Within r2SCAN, a Ga atom (bonded to 4 O; 2.92 Å from the defect) at an O vacancy with one H 2.4 Å away (charge -1; as H on metal; the missing O was bonded to 1 Ga and 2 Zn; the metals nearest to the vacant site are Ga at 1.4 Å, Zn at 1.6 Å, Zn at 1.7 Å, Ga at 3.3 Å and Ga at 3.4 Å) in amorphous Ga-Zn mixed oxide with a molar Ga-to-Zn ratio of 1:1 (remark: not checked against measurements; a learned potential made the glass; metals trap two of the electrons; without the cell's charged background, about 0.2 eV higher per unit of positive charge; with the core hole its sign may differ) is found to have an initial-state ΔBE(Ga 1s) vs. the Ga mean in the defect-free film of 0.25 eV and a change in the atom's initial-state Ga 1s binding energy on introducing the defect of -0.18 eV.